Relaxed structures from a DFT study of interstitial Al at the (11-21) twin boundary in WC-type TaN

They can include metastable forms and reference structures, such as a clean host or a free molecule. Learned potentials proposed many of the starting structures, and made any amorphous part.

A slab (1 Al, 88 N and 88 Ta atoms), relaxed in r2SCAN with the first 20 atoms held:
177
Lattice="5.0862 6.4738 0 -5.0862 6.4738 0 0 0 41.15" pbc="T T F"
N 0.192 1.809 18.744
N -2.351 5.046 18.744
N 2.735 5.046 18.744
N 0.192 8.283 18.744
Ta -1.455 3.15 19.436
Ta -3.998 6.387 19.436
Ta 1.088 6.387 19.436
Ta -1.455 9.624 19.436
N 0.006 4.425 20.268
N -2.537 7.662 20.268
N 2.549 7.662 20.268
N 0.006 10.899 20.268
Ta 1.469 3.154 21.1
Ta -1.074 6.39 21.1
Ta 4.012 6.39 21.1
Ta 1.469 9.627 21.1
N -0.179 1.813 21.79
N -2.722 5.05 21.79
N 2.364 5.05 21.79
N -0.179 8.287 21.79
Al 1.074 4.096 5.32
Ta -1.46 3.294 6.459
Ta -3.946 6.455 6.509
Ta 1.066 6.576 6.454
Ta -1.499 9.721 6.476
N 0.177 4.678 7.112
N -2.402 7.904 7.133
N 2.693 7.934 7.053
N 0.11 11.158 7.072
Ta 1.027 2.67 7.698
Ta -1.509 5.927 7.674
Ta 3.558 5.937 7.664
Ta 1.024 9.172 7.663
N 0.204 0.714 8.314
N -2.33 3.974 8.325
N 2.747 3.963 8.327
N 0.193 7.22 8.339
Ta -1.529 2.009 8.993
Ta -4.071 5.237 9.01
Ta 1.028 5.251 9.002
Ta -1.525 8.471 9.015
N 0.192 3.288 9.666
N -2.356 6.521 9.678
N 2.735 6.527 9.65
N 0.186 9.764 9.66
Ta 1.027 1.329 10.322
Ta -1.513 4.573 10.315
Ta 3.572 4.571 10.314
Ta 1.028 7.814 10.313
N 0.185 5.863 10.966
N -2.362 9.098 10.969
N 2.726 9.1 10.963
N 0.181 12.333 10.966
Ta 1.027 3.906 11.62
Ta -1.514 7.142 11.626
Ta 3.571 7.145 11.617
Ta 1.029 10.38 11.621
N 0.179 1.954 12.277
N -2.363 5.19 12.278
N 2.722 5.192 12.273
N 0.18 8.428 12.276
Ta -1.514 3.241 12.93
Ta -4.058 6.477 12.932
Ta 1.029 6.478 12.93
Ta -1.514 9.715 12.93
N 0.182 4.527 13.584
N -2.362 7.764 13.586
N 2.725 7.764 13.583
N 0.182 11.001 13.585
Ta 1.029 2.575 14.24
Ta -1.514 5.811 14.241
Ta 3.572 5.812 14.239
Ta 1.029 9.049 14.24
N 0.181 0.62 14.893
N -2.361 3.857 14.893
N 2.725 3.857 14.893
N 0.182 7.094 14.893
Ta 1.029 5.146 15.549
Ta -1.514 8.383 15.549
Ta 3.572 8.382 15.548
Ta 1.029 11.619 15.549
N 0.186 3.192 16.198
N -2.357 6.429 16.198
N 2.729 6.429 16.198
N 0.186 9.666 16.198
Ta -1.515 4.486 16.856
Ta -4.058 7.723 16.856
Ta 1.028 7.723 16.855
Ta -1.515 10.96 16.855
N 0.192 5.763 17.52
N -2.351 9 17.52
N 2.735 9 17.52
N 0.192 12.236 17.52
Ta 1.038 3.806 18.189
Ta -1.505 7.043 18.189
Ta 3.581 7.043 18.189
Ta 1.038 10.28 18.189
Ta -1.025 3.81 22.346
Ta -3.568 7.047 22.346
Ta 1.519 7.047 22.346
Ta -1.025 10.284 22.346
N -0.179 5.767 23.015
N -2.722 9.004 23.015
N 2.364 9.004 23.015
N -0.179 12.24 23.015
Ta 1.528 4.49 23.68
Ta -1.015 7.727 23.68
Ta 4.071 7.727 23.68
Ta 1.528 10.964 23.68
N -0.173 3.196 24.337
N -2.716 6.433 24.337
N 2.37 6.433 24.337
N -0.173 9.67 24.337
Ta -1.016 5.15 24.987
Ta -3.559 8.387 24.987
Ta 1.527 8.387 24.987
Ta -1.016 11.624 24.987
N -0.169 0.624 25.641
N -2.712 3.861 25.641
N 2.374 3.861 25.641
N -0.169 7.098 25.641
Ta -1.017 2.579 26.296
Ta -3.56 5.816 26.296
Ta 1.526 5.816 26.296
Ta -1.017 9.053 26.296
N -0.169 4.532 26.95
N -2.712 7.769 26.95
N 2.374 7.769 26.95
N -0.169 11.006 26.95
Ta 1.526 3.245 27.605
Ta -1.017 6.482 27.605
Ta 4.07 6.482 27.605
Ta 1.526 9.719 27.605
N -0.168 1.958 28.259
N -2.711 5.195 28.259
N 2.376 5.195 28.259
N -0.168 8.432 28.259
Ta -1.014 3.91 28.914
Ta -3.558 7.147 28.914
Ta 1.529 7.147 28.914
Ta -1.014 10.384 28.914
N -0.167 5.863 29.567
N -2.71 9.1 29.567
N 2.376 9.1 29.567
N -0.167 12.337 29.567
Ta -1.02 1.338 30.22
Ta -3.563 4.575 30.22
Ta 1.523 4.575 30.22
Ta -1.02 7.812 30.22
N -0.174 3.297 30.871
N -2.717 6.534 30.871
N 2.369 6.534 30.871
N -0.174 9.771 30.871
Ta 1.529 2.013 31.535
Ta -1.014 5.25 31.535
Ta 4.072 5.25 31.535
Ta 1.529 8.486 31.535
N -0.181 0.725 32.187
N -2.724 3.962 32.187
N 2.362 3.962 32.187
N -0.181 7.199 32.187
Ta -1.004 2.657 32.864
Ta -3.548 5.894 32.864
Ta 1.539 5.894 32.864
Ta -1.004 9.131 32.864
N -0.122 4.687 33.43
N -2.665 7.924 33.43
N 2.421 7.924 33.43
N -0.122 11.161 33.43
Ta 1.362 3.209 34.163
Ta -1.181 6.446 34.163
Ta 3.905 6.446 34.163
Ta 1.362 9.683 34.163
N -0.159 2.066 34.648
N -2.702 5.303 34.648
N 2.384 5.303 34.648
N -0.159 8.54 34.648

A slab (1 Al, 88 N and 88 Ta atoms, net moment 1.3 μB), relaxed in r2SCAN with the first 20 atoms held:
177
Lattice="5.0862 6.4738 0 -5.0862 6.4738 0 0 0 41.15" pbc="T T F"
N 0.192 1.809 18.744
N -2.351 5.046 18.744
N 2.735 5.046 18.744
N 0.192 8.283 18.744
Ta -1.455 3.15 19.436
Ta -3.998 6.387 19.436
Ta 1.088 6.387 19.436
Ta -1.455 9.624 19.436
N 0.006 4.425 20.268
N -2.537 7.662 20.268
N 2.549 7.662 20.268
N 0.006 10.899 20.268
Ta 1.469 3.154 21.1
Ta -1.074 6.39 21.1
Ta 4.012 6.39 21.1
Ta 1.469 9.627 21.1
N -0.179 1.813 21.79
N -2.722 5.05 21.79
N 2.364 5.05 21.79
N -0.179 8.287 21.79
Ta -1.452 3.263 6.503
Ta -3.995 6.5 6.503
Ta 1.091 6.5 6.503
Ta -1.452 9.736 6.503
N 0.13 4.688 7.097
N -2.413 7.925 7.097
N 2.673 7.925 7.097
N 0.13 11.162 7.097
Ta 1.022 2.698 7.665
Ta -1.521 5.935 7.665
Ta 3.565 5.935 7.665
Ta 1.022 9.172 7.665
N 0.211 0.734 8.319
N -2.333 3.971 8.319
N 2.754 3.971 8.319
N 0.211 7.208 8.319
Ta -1.527 2.002 9.007
Ta -4.07 5.239 9.007
Ta 1.017 5.239 9.007
Ta -1.527 8.476 9.007
N 0.189 3.288 9.666
N -2.354 6.525 9.666
N 2.732 6.525 9.666
N 0.189 9.762 9.666
Ta 1.028 1.336 10.316
Ta -1.515 4.573 10.316
Ta 3.572 4.573 10.316
Ta 1.028 7.81 10.316
N 0.183 5.863 10.966
N -2.36 9.1 10.966
N 2.726 9.1 10.966
N 0.183 12.336 10.966
Ta 1.028 3.907 11.621
Ta -1.515 7.144 11.621
Ta 3.571 7.144 11.621
Ta 1.028 10.38 11.621
N 0.179 1.954 12.277
N -2.364 5.191 12.277
N 2.722 5.191 12.277
N 0.179 8.428 12.277
Ta -1.514 3.242 12.931
Ta -4.057 6.479 12.931
Ta 1.029 6.479 12.931
Ta -1.514 9.715 12.931
N 0.182 4.528 13.585
N -2.361 7.765 13.585
N 2.725 7.765 13.585
N 0.182 11.002 13.585
Ta 1.029 2.575 14.24
Ta -1.514 5.812 14.24
Ta 3.572 5.812 14.24
Ta 1.029 9.049 14.24
N 0.182 0.621 14.893
N -2.361 3.857 14.893
N 2.725 3.857 14.893
N 0.182 7.094 14.893
Ta 1.029 5.146 15.549
Ta -1.514 8.383 15.549
Ta 3.572 8.383 15.549
Ta 1.029 11.62 15.549
N 0.186 3.192 16.198
N -2.357 6.429 16.198
N 2.729 6.429 16.198
N 0.186 9.666 16.198
Ta -1.515 4.486 16.855
Ta -4.058 7.723 16.855
Ta 1.028 7.723 16.855
Ta -1.515 10.96 16.855
N 0.192 5.763 17.52
N -2.351 9 17.52
N 2.735 9 17.52
N 0.192 12.237 17.52
Ta 1.038 3.806 18.189
Ta -1.505 7.043 18.189
Ta 3.581 7.043 18.189
Ta 1.038 10.28 18.189
Ta -1.025 3.81 22.346
Ta -3.568 7.047 22.346
Ta 1.519 7.047 22.346
Ta -1.024 10.284 22.346
N -0.179 5.767 23.015
N -2.722 9.004 23.015
N 2.364 9.004 23.015
N -0.179 12.241 23.015
Ta 1.528 4.49 23.68
Ta -1.015 7.727 23.68
Ta 4.071 7.727 23.68
Ta 1.528 10.964 23.68
N -0.173 3.196 24.337
N -2.716 6.433 24.337
N 2.37 6.433 24.337
N -0.173 9.67 24.337
Ta -1.016 5.15 24.987
Ta -3.559 8.387 24.987
Ta 1.527 8.387 24.987
Ta -1.016 11.624 24.987
N -0.169 0.624 25.642
N -2.712 3.861 25.642
N 2.374 3.861 25.641
N -0.169 7.098 25.642
Ta -1.017 2.579 26.296
Ta -3.56 5.817 26.297
Ta 1.527 5.816 26.296
Ta -1.017 9.054 26.296
N -0.169 4.532 26.949
N -2.712 7.769 26.95
N 2.374 7.769 26.949
N -0.169 11.006 26.95
Ta 1.527 3.245 27.605
Ta -1.017 6.482 27.605
Ta 4.07 6.483 27.606
Ta 1.526 9.72 27.606
N -0.168 1.958 28.26
N -2.711 5.196 28.26
N 2.376 5.196 28.259
N -0.168 8.434 28.259
Ta -1.015 3.91 28.915
Ta -3.557 7.148 28.916
Ta 1.527 7.148 28.913
Ta -1.014 10.387 28.917
N -0.17 5.862 29.564
N -2.711 9.101 29.569
N 2.376 9.1 29.563
N -0.164 12.339 29.572
Ta -1.013 1.337 30.223
Ta -3.562 4.579 30.225
Ta 1.523 4.576 30.22
Ta -1.022 7.815 30.218
N -0.175 3.293 30.873
N -2.715 6.534 30.883
N 2.369 6.527 30.863
N -0.175 9.782 30.874
Ta 1.537 2.011 31.538
Ta -1.025 5.246 31.532
Ta 4.082 5.261 31.544
Ta 1.533 8.479 31.525
N -0.157 0.719 32.221
N -2.726 3.954 32.188
N 2.358 3.963 32.179
N -0.189 7.197 32.183
Ta -1.025 2.653 32.839
Ta 1.502 5.909 32.84
Ta -3.513 5.902 32.896
Ta -0.992 9.156 32.857
N -2.661 7.938 33.438
N 2.407 7.883 33.411
N -0.166 4.659 33.474
N -0.121 11.191 33.456
Ta 1.451 3.275 34.143
Ta 1.409 9.677 34.144
Ta 3.837 6.393 34.177
Ta -1.057 6.628 34.155
N 2.382 5.232 34.646
N -0.14 8.483 34.637
N -2.633 5.295 34.671
N -0.153 2.293 34.778
Al -1.262 3.963 35.16

A slab (1 Al, 88 N and 88 Ta atoms), relaxed in r2SCAN with the first 20 atoms held:
177
Lattice="5.0862 6.4738 0 -5.0862 6.4738 0 0 0 41.15" pbc="T T F"
N 0.192 1.809 18.744
N -2.351 5.046 18.744
N 2.735 5.046 18.744
N 0.192 8.283 18.744
Ta -1.455 3.15 19.436
Ta -3.998 6.387 19.436
Ta 1.088 6.387 19.436
Ta -1.455 9.624 19.436
N 0.006 4.425 20.268
N -2.537 7.662 20.268
N 2.549 7.662 20.268
N 0.006 10.899 20.268
Ta 1.469 3.154 21.1
Ta -1.074 6.39 21.1
Ta 4.012 6.39 21.1
Ta 1.469 9.627 21.1
N -0.179 1.813 21.79
N -2.722 5.05 21.79
N 2.364 5.05 21.79
N -0.179 8.287 21.79
Ta -1.452 3.263 6.503
Ta -3.995 6.499 6.503
Ta 1.091 6.499 6.503
Ta -1.452 9.736 6.503
N 0.131 4.688 7.097
N -2.413 7.925 7.097
N 2.674 7.925 7.097
N 0.131 11.162 7.097
Ta 1.023 2.698 7.665
Ta -1.52 5.935 7.665
Ta 3.566 5.935 7.665
Ta 1.023 9.172 7.665
N 0.211 0.734 8.32
N -2.332 3.971 8.32
N 2.754 3.971 8.32
N 0.211 7.208 8.32
Ta -1.526 2.002 9.007
Ta -4.07 5.239 9.007
Ta 1.017 5.239 9.007
Ta -1.526 8.476 9.007
N 0.189 3.288 9.667
N -2.354 6.525 9.667
N 2.732 6.525 9.667
N 0.189 9.762 9.667
Ta 1.029 1.336 10.316
Ta -1.514 4.573 10.316
Ta 3.572 4.573 10.316
Ta 1.029 7.809 10.316
N 0.183 5.862 10.966
N -2.36 9.099 10.966
N 2.726 9.099 10.966
N 0.183 12.336 10.966
Ta 1.028 3.907 11.621
Ta -1.515 7.144 11.621
Ta 3.571 7.144 11.621
Ta 1.028 10.38 11.621
N 0.179 1.954 12.277
N -2.364 5.191 12.277
N 2.722 5.191 12.277
N 0.179 8.428 12.277
Ta -1.514 3.241 12.931
Ta -4.057 6.478 12.931
Ta 1.029 6.478 12.931
Ta -1.514 9.715 12.931
N 0.182 4.528 13.585
N -2.361 7.765 13.585
N 2.725 7.765 13.585
N 0.182 11.002 13.585
Ta 1.029 2.575 14.24
Ta -1.514 5.812 14.24
Ta 3.572 5.812 14.24
Ta 1.029 9.049 14.24
N 0.182 0.621 14.893
N -2.361 3.857 14.893
N 2.725 3.857 14.893
N 0.182 7.094 14.893
Ta 1.029 5.146 15.549
Ta -1.514 8.383 15.549
Ta 3.572 8.383 15.549
Ta 1.029 11.62 15.549
N 0.186 3.192 16.198
N -2.357 6.429 16.198
N 2.729 6.429 16.198
N 0.186 9.666 16.198
Ta -1.515 4.486 16.856
Ta -4.058 7.723 16.856
Ta 1.028 7.723 16.856
Ta -1.515 10.96 16.856
N 0.192 5.763 17.52
N -2.351 9 17.52
N 2.735 9 17.52
N 0.192 12.237 17.52
Ta 1.038 3.806 18.189
Ta -1.505 7.043 18.189
Ta 3.581 7.043 18.189
Ta 1.038 10.28 18.189
Ta -1.024 3.81 22.346
Ta -3.568 7.047 22.346
Ta 1.519 7.047 22.346
Ta -1.024 10.284 22.346
N -0.178 5.767 23.015
N -2.722 9.004 23.015
N 2.365 9.004 23.015
N -0.178 12.241 23.015
Ta 1.528 4.49 23.68
Ta -1.015 7.727 23.68
Ta 4.071 7.727 23.68
Ta 1.528 10.964 23.68
N -0.173 3.196 24.337
N -2.716 6.433 24.337
N 2.371 6.433 24.337
N -0.173 9.67 24.337
Ta -1.016 5.15 24.986
Ta -3.559 8.387 24.986
Ta 1.527 8.387 24.987
Ta -1.016 11.624 24.987
N -0.168 0.624 25.642
N -2.712 3.861 25.642
N 2.375 3.861 25.641
N -0.169 7.098 25.642
Ta -1.016 2.579 26.296
Ta -3.559 5.816 26.296
Ta 1.527 5.817 26.296
Ta -1.016 9.053 26.296
N -0.169 4.532 26.949
N -2.712 7.769 26.949
N 2.375 7.77 26.95
N -0.168 11.006 26.95
Ta 1.526 3.245 27.604
Ta -1.016 6.483 27.605
Ta 4.071 6.483 27.606
Ta 1.528 9.72 27.607
N -0.168 1.958 28.261
N -2.711 5.195 28.26
N 2.376 5.197 28.257
N -0.166 8.434 28.259
Ta -1.016 3.911 28.916
Ta -3.557 7.147 28.913
Ta 1.53 7.148 28.914
Ta -1.013 10.386 28.914
N -0.168 5.863 29.564
N -2.711 9.101 29.565
N 2.38 9.1 29.57
N -0.164 12.337 29.569
Ta -1.013 1.34 30.229
Ta -3.562 4.573 30.224
Ta 1.52 4.574 30.212
Ta -1.017 7.814 30.218
N -0.178 3.299 30.874
N -2.715 6.537 30.871
N 2.372 6.526 30.865
N -0.173 9.778 30.875
Ta 1.531 2.012 31.529
Ta -1.023 5.25 31.539
Ta 4.081 5.252 31.532
Ta 1.543 8.482 31.542
N -0.165 0.722 32.213
N -2.728 3.953 32.218
N 2.35 3.961 32.175
N -0.182 7.199 32.175
Ta 1.52 5.898 32.825
Ta -1.018 2.676 32.874
Ta -3.545 5.904 32.879
Ta -0.989 9.147 32.866
N -0.133 4.709 33.445
N -2.652 7.937 33.401
N 2.436 7.857 33.411
N -0.128 11.171 33.445
Ta 1.447 3.29 34.117
Ta 3.848 6.365 34.169
Ta -1.158 6.549 34.153
Ta 1.424 9.7 34.182
N 2.376 5.191 34.627
N -0.161 8.475 34.619
N -2.715 5.418 34.653
N -0.106 2.119 34.761
Al -1.547 2.657 35.742

A slab (1 Al, 88 N and 88 Ta atoms, net moment 0.7 μB), relaxed in r2SCAN with the first 20 atoms held:
177
Lattice="5.0862 6.4738 0 -5.0862 6.4738 0 0 0 41.15" pbc="T T F"
N 0.192 1.809 18.744
N -2.351 5.046 18.744
N 2.735 5.046 18.744
N 0.192 8.283 18.744
Ta -1.455 3.15 19.436
Ta -3.998 6.387 19.436
Ta 1.088 6.387 19.436
Ta -1.455 9.624 19.436
N 0.006 4.425 20.268
N -2.537 7.662 20.268
N 2.549 7.662 20.268
N 0.006 10.899 20.268
Ta 1.469 3.154 21.1
Ta -1.074 6.39 21.1
Ta 4.012 6.39 21.1
Ta 1.469 9.627 21.1
N -0.179 1.813 21.79
N -2.722 5.05 21.79
N 2.364 5.05 21.79
N -0.179 8.287 21.79
Ta -3.022 7.633 5.541
Al -3.618 4.979 5.833
Ta -1.415 9.786 6.43
Ta -1.476 3.303 6.491
Ta 1.069 6.504 6.506
N 0.132 4.659 7.109
N 2.687 7.888 7.084
N 0.085 11.085 7.138
N -2.281 7.915 7.218
Ta 0.995 2.647 7.646
Ta -1.512 5.888 7.644
Ta 3.589 5.949 7.685
Ta 1.037 9.14 7.686
N 2.738 3.969 8.313
N 0.222 7.181 8.323
N 0.148 0.784 8.443
N -2.338 3.964 8.352
Ta -1.517 2 9.024
Ta 1.031 5.218 9.006
Ta -4.076 5.281 8.954
Ta -1.505 8.49 9.023
N 0.173 3.288 9.683
N -2.37 6.528 9.653
N 2.73 6.516 9.653
N 0.197 9.769 9.661
Ta 1.016 1.341 10.316
Ta -1.521 4.577 10.309
Ta 3.578 4.577 10.307
Ta 1.028 7.803 10.322
N 0.183 5.856 10.963
N -2.36 9.104 10.968
N 2.723 9.101 10.971
N 0.183 12.336 10.965
Ta 1.03 3.907 11.626
Ta -1.516 7.144 11.621
Ta 3.572 7.14 11.63
Ta 1.026 10.387 11.611
N 0.179 1.957 12.28
N -2.365 5.194 12.272
N 2.724 5.19 12.278
N 0.179 8.43 12.277
Ta -1.517 3.242 12.931
Ta -4.058 6.479 12.93
Ta 1.028 6.479 12.932
Ta -1.512 9.716 12.931
N 0.181 4.528 13.585
N -2.36 7.765 13.584
N 2.723 7.765 13.587
N 0.181 11.001 13.584
Ta 1.029 2.576 14.24
Ta -1.515 5.813 14.239
Ta 3.573 5.812 14.241
Ta 1.029 9.051 14.238
N 0.182 0.621 14.894
N -2.362 3.858 14.893
N 2.725 3.857 14.894
N 0.182 7.095 14.893
Ta 1.029 5.146 15.549
Ta -1.514 8.383 15.549
Ta 3.572 8.383 15.549
Ta 1.029 11.62 15.549
N 0.186 3.193 16.199
N -2.357 6.43 16.198
N 2.729 6.429 16.198
N 0.186 9.666 16.198
Ta -1.515 4.487 16.855
Ta -4.058 7.723 16.856
Ta 1.028 7.723 16.855
Ta -1.515 10.96 16.856
N 0.192 5.763 17.52
N -2.352 9 17.52
N 2.735 9 17.52
N 0.192 12.237 17.52
Ta 1.038 3.806 18.189
Ta -1.505 7.043 18.189
Ta 3.581 7.043 18.189
Ta 1.038 10.28 18.189
Ta -1.025 3.81 22.346
Ta -3.568 7.047 22.346
Ta 1.519 7.047 22.346
Ta -1.025 10.284 22.346
N -0.179 5.767 23.015
N -2.722 9.004 23.015
N 2.364 9.004 23.015
N -0.179 12.241 23.015
Ta 1.528 4.49 23.68
Ta -1.015 7.727 23.68
Ta 4.071 7.727 23.68
Ta 1.528 10.964 23.68
N -0.173 3.196 24.337
N -2.716 6.433 24.337
N 2.37 6.433 24.337
N -0.173 9.67 24.337
Ta -1.016 5.15 24.987
Ta -3.559 8.387 24.987
Ta 1.527 8.387 24.987
Ta -1.016 11.624 24.987
N -0.169 0.624 25.641
N -2.712 3.861 25.641
N 2.374 3.861 25.641
N -0.169 7.098 25.641
Ta -1.017 2.579 26.296
Ta -3.56 5.816 26.296
Ta 1.526 5.816 26.296
Ta -1.017 9.053 26.296
N -0.169 4.532 26.95
N -2.712 7.769 26.95
N 2.374 7.769 26.95
N -0.169 11.006 26.95
Ta 1.526 3.245 27.605
Ta -1.017 6.482 27.605
Ta 4.07 6.482 27.605
Ta 1.526 9.719 27.605
N -0.167 1.959 28.259
N -2.711 5.196 28.259
N 2.376 5.196 28.259
N -0.168 8.432 28.259
Ta -1.014 3.91 28.914
Ta -3.558 7.147 28.914
Ta 1.529 7.147 28.914
Ta -1.014 10.384 28.914
N -0.167 5.863 29.567
N -2.71 9.1 29.567
N 2.376 9.1 29.567
N -0.167 12.337 29.567
Ta -1.02 1.338 30.22
Ta -3.563 4.575 30.22
Ta 1.523 4.575 30.22
Ta -1.02 7.812 30.22
N -0.174 3.297 30.871
N -2.717 6.534 30.871
N 2.369 6.534 30.871
N -0.174 9.771 30.871
Ta 1.529 2.013 31.536
Ta -1.014 5.25 31.536
Ta 4.072 5.25 31.535
Ta 1.529 8.486 31.536
N -0.181 0.725 32.187
N -2.724 3.962 32.187
N 2.362 3.962 32.187
N -0.181 7.199 32.187
Ta -1.004 2.657 32.864
Ta -3.547 5.894 32.864
Ta 1.539 5.894 32.864
Ta -1.004 9.131 32.864
N -0.122 4.687 33.43
N -2.665 7.924 33.43
N 2.421 7.924 33.43
N -0.122 11.161 33.43
Ta 1.362 3.209 34.163
Ta -1.181 6.446 34.163
Ta 3.905 6.446 34.163
Ta 1.362 9.683 34.163
N -0.159 2.066 34.648
N -2.702 5.303 34.648
N 2.384 5.303 34.648
N -0.159 8.54 34.648

A slab (88 N and 88 Ta atoms), relaxed in r2SCAN with the first 20 atoms held:
176
Lattice="5.0862 6.4738 0 -5.0862 6.4738 0 0 0 41.15" pbc="T T F"
N 0.192 1.809 18.744
N -2.351 5.046 18.744
N 2.735 5.046 18.744
N 0.192 8.283 18.744
Ta -1.455 3.15 19.436
Ta -3.998 6.387 19.436
Ta 1.088 6.387 19.436
Ta -1.455 9.624 19.436
N 0.006 4.425 20.268
N -2.537 7.662 20.268
N 2.549 7.662 20.268
N 0.006 10.899 20.268
Ta 1.469 3.154 21.1
Ta -1.074 6.39 21.1
Ta 4.012 6.39 21.1
Ta 1.469 9.627 21.1
N -0.179 1.813 21.79
N -2.722 5.05 21.79
N 2.364 5.05 21.79
N -0.179 8.287 21.79
Ta -2.881 7.614 5.541
Ta -1.433 3.262 6.505
Ta 1.054 6.514 6.509
Ta -1.413 9.782 6.46
N 2.693 7.911 7.048
N 0.159 4.668 7.113
N 0.063 11.059 7.149
N -2.31 7.896 7.258
Ta 0.991 2.661 7.641
Ta -1.486 5.897 7.631
Ta 3.603 5.929 7.676
Ta 1.03 9.166 7.69
N -2.339 3.991 8.296
N 2.723 3.971 8.324
N 0.225 7.188 8.332
N 0.15 0.774 8.433
Ta -4.086 5.274 8.935
Ta -1.515 2 9.018
Ta 1.036 5.224 9.011
Ta -1.505 8.488 9.038
N 0.174 3.288 9.678
N -2.366 6.525 9.655
N 2.731 6.522 9.655
N 0.201 9.771 9.668
Ta 1.02 1.338 10.311
Ta -1.523 4.581 10.303
Ta 3.577 4.579 10.308
Ta 1.033 7.807 10.32
N 0.183 5.857 10.965
N -2.36 9.104 10.974
N 2.725 9.104 10.967
N 0.183 12.337 10.961
Ta 1.03 3.907 11.625
Ta -1.515 7.142 11.624
Ta 3.571 7.142 11.626
Ta 1.03 10.39 11.61
N 0.179 1.957 12.277
N -2.364 5.193 12.272
N 2.724 5.19 12.278
N 0.18 8.431 12.277
Ta -1.516 3.243 12.929
Ta -4.058 6.479 12.929
Ta 1.029 6.479 12.931
Ta -1.512 9.716 12.932
N 0.181 4.528 13.584
N -2.36 7.765 13.585
N 2.724 7.766 13.586
N 0.182 11.002 13.583
Ta 1.029 2.576 14.239
Ta -1.514 5.813 14.239
Ta 3.573 5.813 14.24
Ta 1.029 9.051 14.238
N 0.182 0.621 14.893
N -2.361 3.858 14.892
N 2.725 3.857 14.894
N 0.182 7.095 14.893
Ta 1.029 5.146 15.549
Ta -1.514 8.383 15.549
Ta 3.572 8.383 15.549
Ta 1.029 11.62 15.548
N 0.186 3.192 16.198
N -2.357 6.429 16.198
N 2.729 6.429 16.198
N 0.186 9.666 16.198
Ta -1.515 4.486 16.855
Ta -4.058 7.723 16.855
Ta 1.028 7.723 16.855
Ta -1.515 10.96 16.856
N 0.192 5.763 17.52
N -2.351 9 17.52
N 2.735 9 17.52
N 0.192 12.237 17.52
Ta 1.038 3.806 18.189
Ta -1.505 7.043 18.189
Ta 3.581 7.043 18.189
Ta 1.038 10.28 18.189
Ta -1.025 3.81 22.346
Ta -3.568 7.047 22.346
Ta 1.519 7.047 22.346
Ta -1.024 10.284 22.346
N -0.179 5.767 23.015
N -2.722 9.004 23.015
N 2.364 9.004 23.015
N -0.179 12.24 23.015
Ta 1.528 4.49 23.68
Ta -1.015 7.727 23.68
Ta 4.071 7.727 23.68
Ta 1.528 10.964 23.68
N -0.173 3.196 24.337
N -2.716 6.433 24.337
N 2.37 6.433 24.337
N -0.173 9.67 24.337
Ta -1.016 5.15 24.987
Ta -3.559 8.387 24.987
Ta 1.527 8.387 24.987
Ta -1.016 11.624 24.987
N -0.169 0.624 25.641
N -2.712 3.861 25.641
N 2.374 3.861 25.641
N -0.169 7.098 25.641
Ta -1.017 2.579 26.296
Ta -3.56 5.816 26.296
Ta 1.527 5.816 26.296
Ta -1.017 9.053 26.296
N -0.169 4.532 26.95
N -2.712 7.769 26.95
N 2.374 7.769 26.95
N -0.169 11.006 26.95
Ta 1.527 3.245 27.605
Ta -1.017 6.482 27.605
Ta 4.07 6.482 27.605
Ta 1.527 9.719 27.605
N -0.168 1.958 28.259
N -2.711 5.195 28.259
N 2.376 5.195 28.259
N -0.167 8.432 28.259
Ta -1.014 3.91 28.915
Ta -3.558 7.147 28.915
Ta 1.529 7.147 28.914
Ta -1.014 10.384 28.914
N -0.167 5.863 29.567
N -2.71 9.1 29.567
N 2.376 9.1 29.567
N -0.167 12.337 29.567
Ta -1.02 1.338 30.22
Ta -3.563 4.575 30.22
Ta 1.523 4.575 30.22
Ta -1.02 7.812 30.22
N -0.174 3.297 30.871
N -2.717 6.534 30.871
N 2.369 6.534 30.871
N -0.174 9.771 30.871
Ta 1.529 2.013 31.536
Ta -1.014 5.25 31.536
Ta 4.072 5.25 31.535
Ta 1.529 8.486 31.535
N -0.181 0.725 32.187
N -2.724 3.962 32.187
N 2.363 3.961 32.187
N -0.18 7.199 32.187
Ta -1.004 2.658 32.864
Ta -3.547 5.894 32.864
Ta 1.539 5.894 32.864
Ta -1.004 9.131 32.864
N -0.122 4.687 33.43
N -2.665 7.924 33.43
N 2.422 7.924 33.43
N -0.122 11.161 33.43
Ta 1.362 3.209 34.163
Ta -1.181 6.446 34.163
Ta 3.905 6.446 34.163
Ta 1.362 9.683 34.163
N -0.159 2.066 34.648
N -2.702 5.303 34.648
N 2.384 5.303 34.648
N -0.159 8.54 34.648
